Relaxed structures from a DFT study of interstitial Li at the C core of the basal 90° Shockley partial in SiC (P63mc)

They can include metastable forms and reference structures, such as a clean host or a free molecule. Learned potentials proposed many of the starting structures, and made any amorphous part.

The defect in the dipole's cell (C448LiSi448, charge +1), relaxed in r2SCAN:
897
Lattice="19.5304 -20.1947 -1.4829 17.7455 20.1947 1.5496 0 0 12.3107" pbc="T T T"
C 7.003 -2.983 -0.078
Si 5.313 -2.279 -0.096
C 19.103 -17.97 -0.036
Si 20.897 -17.345 -0.035
C 20.984 -15.452 -0.012
C 15.69 -15.424 -0.016
Si 17.462 -14.801 -0.01
Si 22.773 -14.826 -0.004
C 17.5 -12.908 0.012
C 22.815 -12.922 0.021
Si 15.737 -12.276 0.014
Si 21.041 -12.286 0.02
Si 26.388 -12.31 0.045
C 10.429 -10.415 0.024
C 15.737 -10.396 0.033
C 21.053 -10.391 0.04
Si 13.964 -9.78 0.034
Si 19.272 -9.76 0.041
Si 24.619 -9.746 0.049
C 8.648 -7.952 0.006
Si 10.421 -7.361 0.039
C 31.811 -5.316 0.026
Si 6.93 -4.862 -0.03
Si 28.178 -4.573 0.036
C 33.734 -2.811 -0.009
C 28.169 -2.601 0.001
Si 31.965 -2.149 -0.024
C 26.399 -10.396 0.051
C 13.942 -7.9 0.052
C 19.251 -7.864 0.061
C 24.616 -7.83 0.065
C 29.972 -7.823 0.051
Si 15.698 -7.26 0.061
Si 21.023 -7.23 0.067
Si 26.399 -7.175 0.066
C 10.412 -5.509 0.063
C 15.645 -5.375 0.087
C 20.968 -5.339 0.089
C 26.383 -5.255 0.081
Si 12.14 -4.823 0.087
Si 17.394 -4.729 0.092
Si 22.738 -4.692 0.096
C 12.082 -2.934 0.133
C 17.279 -2.835 0.116
C 22.621 -2.799 0.126
Si 15.486 -2.221 0.127
Si 20.794 -2.187 0.12
Si 26.225 -2.074 0.132
C 20.577 -0.304 0.139
Si 18.773 0.323 0.13
Si 10.318 -2.418 0.161
C 15.261 -0.334 0.154
Si 13.444 0.279 0.205
Si 24.048 0.37 0.196
C 25.842 -0.22 0.301
C 9.895 -0.577 0.458
C 8.305 -0.577 1.122
C 29.621 -0.194 1.302
C 2.918 -0.322 1.415
Si 4.732 0.288 1.382
Si 31.41 0.387 1.423
C 4.936 2.178 1.428
Si 6.773 2.765 1.441
Si 18.243 -17.332 1.505
C 23.658 -15.473 1.529
C 18.329 -15.441 1.526
Si 14.833 -14.776 1.527
Si 20.109 -14.812 1.531
C 14.858 -12.894 1.549
Si 7.766 -7.356 1.539
C 7.778 -5.497 1.523
C 4.428 -2.884 1.454
C 30.998 -2.758 1.528
Si 7.887 -2.412 1.454
Si 2.703 -2.22 1.454
Si 34.666 -2.185 1.524
Si 29.207 -2.049 1.499
C 34.878 -0.291 1.487
Si 36.679 0.333 1.499
C 31.587 2.275 1.497
Si 33.359 2.882 1.51
Si 28.167 3.021 1.525
C 6.822 4.671 1.489
C 28.179 4.869 1.54
Si 29.949 5.451 1.538
C 12.207 9.78 1.549
Si 10.43 10.442 1.543
C 15.799 12.31 1.529
C 21.098 12.281 1.534
Si 17.583 12.931 1.527
Si 22.869 12.881 1.536
Si 12.241 12.977 1.527
C 17.641 14.824 1.505
C 22.904 14.76 1.513
Si 19.43 15.448 1.501
Si 14.097 15.486 1.502
C 19.55 17.347 1.47
Si 17.805 17.994 1.469
C 20.152 -12.913 1.554
C 25.489 -12.947 1.574
Si 13.092 -12.272 1.551
Si 18.383 -12.283 1.555
Si 23.712 -12.294 1.566
C 13.089 -10.405 1.568
C 18.389 -10.394 1.575
C 23.726 -10.39 1.583
Si 11.314 -9.808 1.567
Si 16.614 -9.765 1.576
Si 21.942 -9.754 1.583
Si 27.291 -9.744 1.593
C 11.302 -7.945 1.578
C 16.589 -7.875 1.597
C 21.928 -7.851 1.602
C 27.296 -7.818 1.601
Si 13.055 -7.3 1.594
Si 18.353 -7.243 1.603
Si 23.707 -7.208 1.607
Si 29.079 -7.168 1.589
C 13.019 -5.424 1.621
C 18.295 -5.355 1.626
C 23.665 -5.31 1.628
C 29.092 -5.234 1.576
Si 9.542 -4.926 1.605
Si 14.754 -4.754 1.63
Si 20.055 -4.714 1.632
Si 30.923 -4.658 1.562
Si 25.445 -4.644 1.631
C 15.941 2.202 1.649
C 21.251 2.229 1.646
C 26.431 2.39 1.638
Si 12.317 2.774 1.649
Si 17.706 2.838 1.64
Si 22.989 2.877 1.645
C 12.241 4.674 1.602
C 17.617 4.726 1.611
C 22.922 4.761 1.61
Si 8.626 5.295 1.563
Si 14.027 5.336 1.603
Si 19.383 5.365 1.607
Si 24.665 5.431 1.596
C 8.636 7.221 1.553
C 13.993 7.241 1.577
C 19.34 7.258 1.583
C 24.643 7.301 1.578
C 29.955 7.321 1.559
Si 12.207 7.869 1.569
Si 17.561 7.88 1.578
Si 22.87 7.893 1.579
Si 28.18 7.92 1.563
C 17.55 9.771 1.557
C 22.856 9.765 1.563
Si 15.777 10.409 1.55
Si 21.088 10.394 1.556
Si 26.398 10.378 1.566
C 9.557 -3.094 1.671
C 14.652 -2.859 1.662
C 19.935 -2.821 1.656
C 25.351 -2.745 1.669
Si 12.87 -2.263 1.683
Si 18.128 -2.202 1.657
Si 23.487 -2.156 1.669
C 17.923 -0.316 1.671
C 23.22 -0.279 1.721
Si 16.113 0.309 1.684
Si 21.421 0.338 1.682
C 10.52 2.086 1.654
C 12.578 -0.377 1.763
Si 10.71 0.182 1.898
Si 26.624 0.545 1.883
Si 7.483 0.201 2.762
Si 28.832 0.549 2.805
C 5.614 -0.365 2.879
C 19.103 -17.97 3.042
Si 20.899 -17.345 3.042
Si 6.931 -4.861 3.049
C 7.006 -2.986 3
Si 5.326 -2.262 2.979
C 32.236 -0.262 2.976
Si 2.062 0.32 2.962
Si 34.033 0.349 3.021
C 7.687 2.1 2.964
C 2.24 2.211 2.981
C 34.205 2.239 3.047
C 29.009 2.395 3.042
Si 4.051 2.827 2.978
Si 30.767 2.944 3.043
Si 5.928 5.333 3.033
C 14.974 14.842 3.044
C 20.285 14.804 3.045
Si 22.064 15.413 3.045
Si 16.775 15.465 3.04
C 16.893 17.363 3.014
C 20.984 -15.452 3.066
C 15.69 -15.424 3.062
Si 17.462 -14.801 3.068
Si 22.774 -14.826 3.073
C 17.5 -12.908 3.09
C 22.816 -12.922 3.099
Si 15.736 -12.276 3.091
Si 21.041 -12.286 3.098
Si 26.389 -12.311 3.121
C 10.429 -10.416 3.102
C 15.737 -10.396 3.111
C 21.053 -10.391 3.117
C 26.399 -10.396 3.128
Si 13.964 -9.78 3.111
Si 19.272 -9.76 3.118
Si 24.619 -9.746 3.126
C 8.648 -7.953 3.084
C 13.942 -7.9 3.13
C 19.251 -7.864 3.139
C 24.616 -7.83 3.142
C 29.972 -7.823 3.128
Si 10.421 -7.36 3.117
Si 15.697 -7.26 3.139
Si 21.023 -7.23 3.144
Si 26.399 -7.175 3.143
C 10.412 -5.51 3.142
C 31.811 -5.315 3.104
Si 28.178 -4.573 3.113
C 33.734 -2.811 3.069
C 28.169 -2.601 3.078
Si 31.965 -2.149 3.054
Si 9.547 2.695 3.141
C 9.529 4.627 3.115
C 14.939 4.711 3.147
C 25.546 4.832 3.136
C 30.813 4.817 3.071
Si 11.324 5.301 3.131
Si 16.714 5.355 3.144
Si 22.033 5.381 3.145
Si 27.301 5.466 3.09
C 11.312 7.222 3.108
C 16.672 7.252 3.12
C 21.996 7.267 3.122
C 27.296 7.327 3.1
Si 9.533 7.871 3.093
Si 14.888 7.875 3.114
Si 20.221 7.883 3.119
Si 25.52 7.911 3.113
C 9.537 9.791 3.081
C 14.882 9.774 3.092
C 20.207 9.766 3.098
C 25.511 9.773 3.106
Si 13.106 10.42 3.086
Si 18.438 10.403 3.092
Si 23.738 10.383 3.099
C 13.126 12.33 3.069
C 18.456 12.298 3.07
C 23.738 12.257 3.08
Si 14.919 12.946 3.065
Si 20.231 12.914 3.069
C 15.645 -5.375 3.164
C 20.968 -5.339 3.166
C 26.383 -5.255 3.158
Si 12.14 -4.822 3.164
Si 17.393 -4.728 3.169
Si 22.738 -4.692 3.173
C 12.083 -2.934 3.212
C 17.278 -2.835 3.194
C 22.621 -2.799 3.203
Si 10.321 -2.412 3.239
Si 15.484 -2.22 3.204
Si 20.794 -2.187 3.198
Si 26.225 -2.074 3.21
C 15.256 -0.334 3.23
C 20.578 -0.304 3.217
Si 18.774 0.323 3.208
C 13.251 2.171 3.197
C 18.608 2.215 3.183
C 23.868 2.26 3.191
Si 15.027 2.82 3.183
Si 20.36 2.851 3.18
Si 25.571 2.97 3.175
C 20.277 4.737 3.151
Si 13.433 0.279 3.277
Si 24.048 0.37 3.274
C 25.842 -0.22 3.379
C 9.895 -0.575 3.534
C 8.308 -0.563 4.184
C 29.62 -0.194 4.379
Si 4.752 0.29 4.446
C 4.432 -2.879 4.527
Si 7.887 -2.399 4.523
Si 2.707 -2.217 4.529
C 2.927 -0.32 4.489
Si 31.41 0.387 4.501
C 4.939 2.181 4.506
Si 6.775 2.769 4.514
C 19.549 17.347 4.549
Si 17.805 17.994 4.548
C 18.002 19.89 4.521
Si 18.243 -17.332 4.582
C 23.658 -15.472 4.608
C 18.329 -15.441 4.603
Si 14.833 -14.776 4.605
Si 20.109 -14.811 4.608
C 14.858 -12.894 4.627
C 20.152 -12.913 4.632
Si 13.092 -12.272 4.629
Si 18.383 -12.282 4.633
Si 23.711 -12.293 4.643
C 13.089 -10.405 4.646
Si 11.314 -9.808 4.644
Si 7.766 -7.356 4.617
C 7.779 -5.498 4.601
Si 30.923 -4.658 4.64
C 30.998 -2.758 4.606
Si 34.666 -2.185 4.602
Si 29.207 -2.049 4.577
C 34.877 -0.291 4.565
Si 36.678 0.333 4.577
C 31.586 2.275 4.574
Si 33.359 2.882 4.588
Si 28.167 3.021 4.602
C 6.822 4.675 4.569
C 28.179 4.869 4.618
Si 8.627 5.293 4.633
Si 29.949 5.451 4.616
C 8.637 7.222 4.63
C 29.955 7.321 4.636
Si 12.207 7.869 4.645
Si 28.181 7.92 4.64
C 12.207 9.78 4.627
C 17.55 9.771 4.634
C 22.856 9.765 4.641
Si 10.431 10.443 4.619
Si 15.777 10.409 4.627
Si 21.088 10.394 4.634
Si 26.398 10.377 4.644
C 15.799 12.31 4.607
C 21.098 12.281 4.612
Si 17.582 12.931 4.605
Si 22.869 12.881 4.614
Si 12.241 12.978 4.605
C 17.641 14.824 4.583
C 22.906 14.759 4.591
Si 19.43 15.448 4.579
Si 14.097 15.486 4.58
C 25.489 -12.946 4.653
C 18.389 -10.394 4.653
C 23.726 -10.389 4.661
Si 16.614 -9.765 4.654
Si 21.942 -9.754 4.661
Si 27.291 -9.743 4.67
C 11.302 -7.945 4.656
C 16.589 -7.875 4.675
C 21.928 -7.851 4.68
C 27.296 -7.817 4.678
Si 13.055 -7.3 4.671
Si 18.353 -7.243 4.681
Si 23.706 -7.208 4.685
Si 29.079 -7.167 4.666
C 13.019 -5.424 4.699
C 18.295 -5.355 4.704
C 23.665 -5.31 4.705
C 29.092 -5.234 4.654
Si 9.541 -4.922 4.682
Si 14.754 -4.753 4.708
Si 20.055 -4.714 4.71
Si 25.445 -4.644 4.708
C 9.556 -3.088 4.748
C 14.652 -2.859 4.74
C 19.935 -2.821 4.734
C 25.351 -2.745 4.746
Si 18.128 -2.202 4.734
Si 23.487 -2.156 4.747
C 17.922 -0.316 4.748
C 10.515 2.085 4.719
C 15.943 2.202 4.726
C 21.25 2.229 4.724
C 26.431 2.39 4.716
Si 12.312 2.773 4.721
Si 17.707 2.838 4.717
Si 22.989 2.877 4.723
C 12.24 4.674 4.679
C 17.618 4.726 4.688
C 22.922 4.761 4.688
Si 14.026 5.335 4.679
Si 19.383 5.365 4.684
Si 24.665 5.431 4.674
C 13.993 7.241 4.655
C 19.34 7.258 4.661
C 24.644 7.301 4.655
Si 17.561 7.88 4.655
Si 22.87 7.893 4.657
Si 12.87 -2.262 4.76
C 12.577 -0.376 4.842
C 23.22 -0.278 4.799
Si 16.111 0.309 4.76
Si 21.421 0.338 4.76
Si 10.709 0.185 4.97
Si 26.624 0.545 4.961
Si 7.488 0.202 5.821
Si 28.832 0.549 5.883
C 5.617 -0.363 5.954
Si 2.066 0.32 6.035
C 7.689 2.102 6.043
C 19.103 -17.97 6.119
Si 20.897 -17.345 6.118
C 20.984 -15.452 6.143
C 15.69 -15.424 6.14
Si 17.462 -14.801 6.145
Si 22.774 -14.825 6.149
Si 6.931 -4.861 6.123
C 7.006 -2.986 6.072
C 33.734 -2.811 6.147
Si 5.328 -2.26 6.053
Si 31.965 -2.149 6.131
C 32.236 -0.262 6.054
Si 34.033 0.35 6.098
C 2.242 2.212 6.059
C 34.205 2.24 6.124
C 29.009 2.395 6.119
Si 4.054 2.827 6.052
Si 30.767 2.944 6.121
C 30.813 4.817 6.149
Si 5.928 5.335 6.108
C 13.126 12.331 6.146
C 18.456 12.299 6.147
Si 14.919 12.946 6.142
Si 20.232 12.915 6.146
C 14.974 14.842 6.122
C 20.286 14.805 6.123
Si 22.066 15.416 6.12
Si 16.775 15.465 6.118
C 16.892 17.363 6.092
C 17.5 -12.908 6.168
C 22.815 -12.922 6.177
Si 15.736 -12.276 6.169
Si 21.041 -12.285 6.175
Si 26.387 -12.307 6.198
C 10.429 -10.416 6.18
C 15.737 -10.396 6.189
C 21.053 -10.391 6.195
C 26.399 -10.394 6.206
Si 13.964 -9.78 6.189
Si 19.272 -9.76 6.196
Si 24.618 -9.745 6.204
C 8.648 -7.953 6.162
C 13.942 -7.9 6.208
C 19.251 -7.864 6.216
C 24.615 -7.83 6.22
C 29.972 -7.823 6.206
Si 10.421 -7.36 6.194
Si 15.697 -7.26 6.217
Si 21.023 -7.23 6.222
Si 26.399 -7.175 6.221
C 10.412 -5.508 6.22
C 15.645 -5.375 6.242
C 20.968 -5.339 6.244
C 26.383 -5.255 6.236
C 31.811 -5.315 6.182
Si 12.14 -4.821 6.241
Si 17.394 -4.728 6.247
Si 28.179 -4.573 6.191
C 28.169 -2.601 6.156
Si 9.548 2.701 6.197
C 9.531 4.631 6.19
C 14.94 4.712 6.224
C 20.277 4.737 6.228
C 25.546 4.832 6.214
Si 11.326 5.304 6.205
Si 16.715 5.355 6.221
Si 22.033 5.381 6.223
Si 27.301 5.466 6.168
C 11.312 7.225 6.186
C 16.673 7.253 6.197
C 21.996 7.267 6.2
C 27.296 7.327 6.178
Si 9.533 7.874 6.167
Si 14.888 7.876 6.19
Si 20.221 7.883 6.196
Si 25.52 7.911 6.19
C 9.537 9.792 6.158
C 14.882 9.774 6.169
C 20.207 9.766 6.176
C 25.511 9.772 6.184
Si 13.106 10.421 6.162
Si 18.438 10.403 6.169
Si 23.738 10.383 6.177
C 23.739 12.257 6.158
Si 22.738 -4.692 6.251
C 12.083 -2.933 6.29
C 17.278 -2.835 6.271
C 22.621 -2.799 6.281
Si 10.321 -2.41 6.314
Si 15.484 -2.22 6.281
Si 20.794 -2.187 6.275
Si 26.225 -2.074 6.288
C 15.257 -0.333 6.308
C 20.577 -0.304 6.295
Si 18.773 0.323 6.284
C 13.256 2.173 6.27
C 18.608 2.215 6.26
C 23.868 2.26 6.268
Si 15.03 2.821 6.258
Si 20.36 2.851 6.257
Si 25.571 2.97 6.253
Si 13.435 0.28 6.35
Si 24.048 0.37 6.351
C 25.842 -0.22 6.457
C 9.894 -0.572 6.615
C 8.306 -0.569 7.249
C 29.62 -0.194 7.457
Si 4.747 0.29 7.515
C 4.432 -2.88 7.603
Si 7.885 -2.408 7.594
Si 2.707 -2.218 7.605
C 2.926 -0.32 7.565
C 34.878 -0.291 7.642
Si 31.41 0.387 7.579
C 4.942 2.181 7.585
Si 6.778 2.769 7.585
C 6.825 4.676 7.648
C 19.551 17.347 7.624
Si 17.806 17.994 7.624
C 18.004 19.891 7.597
Si 18.243 -17.332 7.66
C 23.658 -15.472 7.685
C 18.329 -15.441 7.681
Si 14.833 -14.776 7.682
Si 20.109 -14.811 7.686
C 14.858 -12.894 7.704
C 20.152 -12.913 7.71
C 25.489 -12.944 7.73
Si 13.092 -12.272 7.706
Si 18.383 -12.282 7.71
Si 23.711 -12.292 7.721
C 13.089 -10.405 7.724
C 18.389 -10.394 7.731
C 23.726 -10.389 7.738
Si 11.314 -9.808 7.722
Si 16.614 -9.765 7.732
Si 21.942 -9.754 7.738
Si 27.291 -9.743 7.748
C 11.302 -7.945 7.733
Si 7.766 -7.355 7.694
Si 13.055 -7.3 7.749
Si 29.079 -7.167 7.744
C 7.779 -5.497 7.677
C 29.092 -5.234 7.731
Si 30.923 -4.658 7.718
C 30.998 -2.758 7.684
Si 34.666 -2.185 7.679
Si 29.207 -2.049 7.655
Si 36.679 0.333 7.654
C 31.586 2.275 7.652
Si 33.359 2.882 7.665
Si 28.167 3.021 7.68
C 28.179 4.869 7.696
Si 8.625 5.309 7.699
Si 29.949 5.451 7.693
C 8.636 7.229 7.705
C 13.995 7.243 7.732
C 19.34 7.258 7.738
C 24.643 7.301 7.733
C 29.955 7.32 7.714
Si 12.21 7.873 7.72
Si 17.561 7.881 7.733
Si 22.87 7.893 7.735
Si 28.181 7.92 7.718
C 12.207 9.783 7.704
C 17.55 9.771 7.712
C 22.856 9.765 7.718
Si 10.43 10.444 7.697
Si 15.777 10.409 7.705
Si 21.088 10.394 7.711
Si 26.398 10.378 7.722
C 15.799 12.31 7.685
C 21.098 12.282 7.689
Si 17.583 12.931 7.682
Si 22.87 12.882 7.691
Si 12.241 12.977 7.682
C 17.642 14.824 7.66
C 22.906 14.76 7.667
Si 19.431 15.449 7.656
Si 14.097 15.486 7.657
C 16.589 -7.875 7.752
C 21.928 -7.851 7.758
C 27.296 -7.817 7.756
Si 18.353 -7.243 7.758
Si 23.706 -7.208 7.762
C 13.019 -5.423 7.776
C 18.295 -5.355 7.781
C 23.665 -5.31 7.783
Si 9.542 -4.922 7.759
Si 14.754 -4.754 7.785
Si 20.055 -4.714 7.787
Si 25.445 -4.644 7.786
C 9.556 -3.087 7.825
C 14.652 -2.859 7.818
C 19.935 -2.821 7.811
C 25.351 -2.745 7.824
Si 12.87 -2.262 7.837
Si 18.128 -2.202 7.811
Si 23.487 -2.156 7.824
C 17.922 -0.316 7.825
Si 16.113 0.309 7.836
Si 21.42 0.338 7.838
C 10.533 2.096 7.777
C 15.942 2.203 7.804
C 21.25 2.229 7.802
C 26.431 2.39 7.794
Si 12.328 2.78 7.79
Si 17.707 2.838 7.795
Si 22.989 2.877 7.801
C 12.245 4.679 7.755
C 17.617 4.727 7.766
C 22.922 4.761 7.766
Si 14.031 5.338 7.755
Si 19.383 5.365 7.762
Si 24.665 5.431 7.751
C 12.58 -0.374 7.919
C 23.219 -0.278 7.876
Si 10.717 0.19 8.043
Si 26.624 0.545 8.038
Si 7.461 0.166 8.863
C 5.606 -0.367 9.028
Si 28.832 0.549 8.961
C 7.004 -2.987 9.148
Si 5.323 -2.267 9.129
C 32.236 -0.262 9.131
Si 2.065 0.32 9.111
C 7.702 2.107 9.121
C 2.239 2.211 9.135
Si 4.047 2.828 9.126
C 19.103 -17.97 9.197
Si 20.897 -17.345 9.196
C 20.984 -15.452 9.221
C 15.69 -15.424 9.217
Si 17.462 -14.801 9.223
Si 22.774 -14.825 9.228
C 17.5 -12.908 9.245
Si 15.736 -12.276 9.247
C 8.648 -7.952 9.239
Si 6.93 -4.863 9.2
C 33.734 -2.811 9.224
C 28.169 -2.601 9.234
Si 31.965 -2.149 9.209
Si 34.033 0.349 9.176
C 34.205 2.239 9.202
C 29.009 2.395 9.197
Si 9.602 2.79 9.213
Si 30.767 2.944 9.199
C 30.813 4.817 9.227
Si 5.926 5.339 9.183
Si 27.301 5.466 9.246
Si 9.533 7.874 9.247
C 9.537 9.792 9.237
C 14.882 9.774 9.248
Si 13.106 10.421 9.241
Si 18.438 10.403 9.247
C 13.126 12.331 9.224
C 18.456 12.299 9.225
C 23.739 12.257 9.235
Si 14.919 12.946 9.22
Si 20.232 12.915 9.223
C 14.974 14.842 9.2
C 20.286 14.805 9.2
Si 22.065 15.415 9.196
Si 16.775 15.465 9.195
C 16.893 17.363 9.169
C 22.816 -12.922 9.254
Si 21.041 -12.286 9.253
Si 26.388 -12.309 9.277
C 10.429 -10.415 9.257
C 15.737 -10.396 9.266
C 21.053 -10.391 9.273
C 26.399 -10.395 9.284
Si 13.964 -9.78 9.266
Si 19.272 -9.76 9.274
Si 24.618 -9.745 9.282
C 13.942 -7.9 9.285
C 19.251 -7.864 9.294
C 24.616 -7.83 9.298
C 29.972 -7.823 9.284
Si 10.421 -7.36 9.272
Si 15.698 -7.26 9.294
Si 21.023 -7.23 9.3
Si 26.399 -7.175 9.299
C 10.412 -5.508 9.297
C 15.645 -5.375 9.319
C 20.968 -5.339 9.322
C 26.383 -5.255 9.314
C 31.811 -5.315 9.259
Si 12.14 -4.822 9.319
Si 17.394 -4.729 9.325
Si 22.738 -4.692 9.329
Si 28.178 -4.573 9.269
C 17.279 -2.835 9.349
C 18.607 2.215 9.338
C 23.868 2.26 9.346
Si 15.03 2.822 9.338
Si 20.36 2.851 9.335
Si 25.571 2.97 9.33
C 9.54 4.668 9.259
C 14.939 4.712 9.302
C 20.277 4.737 9.306
C 25.546 4.832 9.291
Si 11.341 5.321 9.282
Si 16.715 5.356 9.299
Si 22.033 5.381 9.301
C 11.316 7.232 9.263
C 16.673 7.253 9.275
C 21.996 7.267 9.277
C 27.296 7.327 9.255
Si 14.889 7.877 9.268
Si 20.221 7.883 9.274
Si 25.52 7.911 9.268
C 20.207 9.766 9.254
C 25.511 9.773 9.262
Si 23.738 10.383 9.254
C 12.082 -2.932 9.367
C 22.621 -2.799 9.359
Si 10.319 -2.413 9.392
Si 15.486 -2.221 9.358
Si 20.794 -2.187 9.353
Si 26.225 -2.074 9.365
C 15.26 -0.333 9.385
C 20.577 -0.304 9.372
Si 13.443 0.281 9.424
Si 18.773 0.323 9.362
Si 24.048 0.37 9.429
C 13.25 2.173 9.351
C 25.842 -0.22 9.534
C 9.901 -0.567 9.7
C 8.273 -0.585 10.327
C 29.621 -0.194 10.535
C 2.924 -0.321 10.643
Si 4.741 0.287 10.595
Li 8.709 1.291 10.63
Si 18.243 -17.332 10.738
C 4.43 -2.882 10.681
Si 7.879 -2.417 10.677
Si 2.705 -2.219 10.683
Si 29.207 -2.049 10.732
C 34.878 -0.291 10.72
Si 36.679 0.333 10.731
Si 31.41 0.387 10.656
C 4.929 2.179 10.66
C 31.587 2.275 10.73
Si 6.739 2.792 10.668
Si 33.359 2.882 10.743
C 6.821 4.682 10.725
C 17.642 14.824 10.738
C 22.905 14.759 10.744
Si 19.43 15.449 10.733
Si 14.097 15.486 10.735
C 19.55 17.347 10.702
Si 17.806 17.994 10.702
C 18.004 19.891 10.675
C 23.657 -15.473 10.763
C 18.329 -15.441 10.759
Si 14.833 -14.776 10.76
Si 20.109 -14.812 10.764
C 14.858 -12.894 10.782
C 20.152 -12.913 10.787
C 25.489 -12.945 10.809
Si 13.092 -12.272 10.784
Si 18.383 -12.283 10.788
Si 23.711 -12.293 10.799
C 13.089 -10.405 10.801
C 18.389 -10.394 10.808
C 23.726 -10.389 10.816
Si 11.314 -9.808 10.799
Si 16.614 -9.765 10.809
Si 21.942 -9.754 10.816
Si 27.291 -9.744 10.826
C 11.302 -7.945 10.811
C 16.589 -7.875 10.83
C 21.928 -7.851 10.835
C 27.296 -7.818 10.834
Si 7.766 -7.355 10.772
Si 13.055 -7.3 10.826
Si 18.353 -7.243 10.836
Si 23.707 -7.208 10.84
Si 29.079 -7.167 10.822
C 7.777 -5.496 10.756
C 29.092 -5.235 10.809
Si 9.541 -4.924 10.837
Si 30.923 -4.658 10.795
C 30.998 -2.758 10.761
Si 34.666 -2.185 10.757
Si 28.167 3.021 10.758
C 12.24 4.678 10.833
C 17.617 4.727 10.844
C 22.922 4.761 10.844
C 28.179 4.869 10.773
Si 8.627 5.299 10.792
Si 14.03 5.337 10.835
Si 19.383 5.365 10.84
Si 24.665 5.431 10.829
Si 29.949 5.451 10.771
C 8.637 7.222 10.786
C 13.994 7.243 10.811
C 19.34 7.258 10.816
C 24.643 7.301 10.811
C 29.955 7.321 10.792
Si 12.209 7.874 10.802
Si 17.561 7.881 10.811
Si 22.87 7.893 10.812
Si 28.18 7.92 10.796
C 12.207 9.783 10.783
C 17.55 9.771 10.79
C 22.856 9.765 10.796
Si 10.43 10.443 10.776
Si 15.777 10.409 10.783
Si 21.088 10.394 10.789
Si 26.398 10.378 10.799
C 15.799 12.31 10.762
C 21.098 12.281 10.767
Si 17.583 12.931 10.76
Si 22.869 12.881 10.768
Si 12.241 12.977 10.76
C 13.02 -5.424 10.854
C 18.295 -5.355 10.859
C 23.665 -5.31 10.861
Si 14.756 -4.756 10.863
Si 20.055 -4.714 10.865
Si 25.445 -4.644 10.864
C 9.553 -3.088 10.902
C 14.656 -2.861 10.895
C 19.935 -2.821 10.889
C 25.351 -2.745 10.902
Si 12.877 -2.273 10.916
Si 18.128 -2.202 10.889
Si 23.487 -2.156 10.902
C 17.922 -0.316 10.903
Si 16.113 0.309 10.915
Si 21.42 0.338 10.915
C 10.517 2.096 10.879
C 15.941 2.202 10.882
C 21.25 2.229 10.879
C 26.431 2.39 10.871
Si 12.322 2.779 10.877
Si 17.707 2.838 10.873
Si 22.989 2.876 10.879
C 12.604 -0.384 10.997
C 23.219 -0.278 10.954
Si 10.775 0.15 11.141
Si 26.624 0.545 11.116
Si 28.832 0.549 12.039
C 5.574 -0.38 12.122
Si 7.389 0.138 12.061
C 32.236 -0.262 12.209
Si 2.064 0.319 12.192
C 7.678 2.079 12.19
C 2.239 2.211 12.214
Si 4.046 2.827 12.212
C 16.893 17.363 12.247
Si 34.033 0.349 12.254
C 34.205 2.239 12.28
C 29.009 2.395 12.275
Si 30.767 2.944 12.277
C 30.813 4.817 12.304
Si 5.926 5.338 12.268
Si 27.301 5.466 12.323
C 11.312 7.224 12.341
C 27.296 7.327 12.333
Si 9.533 7.872 12.327
Si 14.888 7.876 12.347
Si 25.52 7.911 12.346
C 9.537 9.79 12.315
C 14.882 9.774 12.325
C 20.207 9.766 12.331
C 25.511 9.773 12.339
Si 13.106 10.421 12.319
Si 18.438 10.403 12.325
Si 23.738 10.383 12.332
C 13.126 12.331 12.302
C 18.456 12.298 12.303
C 23.738 12.257 12.313
Si 14.919 12.946 12.298
Si 20.231 12.914 12.301
C 14.974 14.842 12.277
C 20.285 14.804 12.278
Si 22.064 15.413 12.274
Si 16.775 15.465 12.273
C 13.248 2.171 12.43
C 18.607 2.215 12.416
C 23.868 2.26 12.424
Si 9.578 2.725 12.409
Si 15.028 2.821 12.416
Si 20.36 2.851 12.413
Si 25.571 2.97 12.408
C 9.53 4.635 12.35
C 14.938 4.711 12.38
C 20.277 4.737 12.384
C 25.546 4.832 12.369
Si 11.331 5.307 12.365
Si 16.715 5.355 12.377
Si 22.033 5.381 12.378
C 16.673 7.253 12.353
C 21.996 7.267 12.355
Si 20.221 7.883 12.352
C 18.003 19.89 13.753
